DFT results

At the r2SCAN+rVV10 level, orthorhombic thallium(I) fluoride (TlF) (Pbcm) shows a band gap pressure coefficient of -140 meV/GPa, a calculated volumetric deformation potential of the energy gap of 3.03 eV, a calculated volume deformation potential of the minimum direct band gap of 2.79 eV and a bulk modulus of 21.6 GPa. When it is measured, the bulk modulus is 19.1 GPa.
At the r2SCAN+rVV10 level, C13H9ClO2 (P-1) shows a band gap pressure coefficient of -52.0 meV/GPa, a calculated volumetric deformation potential of the energy gap of 0.61 eV, a calculated volume deformation potential of the minimum direct band gap of 0.50 eV and a bulk modulus of 11.7 GPa.
According to DFT (r2SCAN), orthorhombic ZnMg2As2 (Ibam) has a band gap pressure coefficient of 23.7 meV/GPa, a calculated volumetric deformation potential of the energy gap of -1.52 eV, a calculated volume deformation potential of the minimum direct band gap of -1.58 eV and a bulk modulus of 64.3 GPa.
At the r2SCAN+rVV10 level, orthorhombic CuGd2RbSe4 (Cmcm) shows a band gap pressure coefficient of -36.3 meV/GPa, a calculated volumetric deformation potential of the energy gap of 1.83 eV, a calculated volume deformation potential of the minimum direct band gap of 1.23 eV, a slope of ln(magnetic moment) vs. ln(volume) of 0.01 and a bulk modulus of 50.4 GPa.
At the DFT (r2SCAN) level, monoclinic gallium niobate (GaNbO4) (C2/m) shows a band gap pressure coefficient of 8.5 meV/GPa, a calculated volumetric deformation potential of the energy gap of -1.59 eV, a calculated volume deformation potential of the minimum direct band gap of -2.59 eV and a bulk modulus of 188 GPa.
At the DFT (r2SCAN) level, cubic MnCo5S8 (F-43m) shows a band gap pressure coefficient of -23.1 meV/GPa, a calculated volumetric deformation potential of the energy gap of 2.44 eV, a calculated volume deformation potential of the minimum direct band gap of 2.63 eV, a slope of ln(magnetic moment) vs. ln(volume) of 0.62 and a bulk modulus of 106 GPa.
At the r2SCAN+U level, pseudobrookite ferric titanate shows a band gap pressure coefficient of 0.1 meV/GPa, a calculated volumetric deformation potential of the energy gap of -0.01 eV, a calculated volume deformation potential of the minimum direct band gap of 0.01 eV, a slope of ln(magnetic moment) vs. ln(volume) of 0.12 and a bulk modulus of 188 GPa.
At the r2SCAN+rVV10 level, monoclinic Al(OH)2Cl·2H2O (C2/c) shows a band gap pressure coefficient of 15.8 meV/GPa, a calculated volumetric deformation potential of the energy gap of -0.52 eV, a calculated volume deformation potential of the minimum direct band gap of -1.29 eV and a bulk modulus of 32.8 GPa.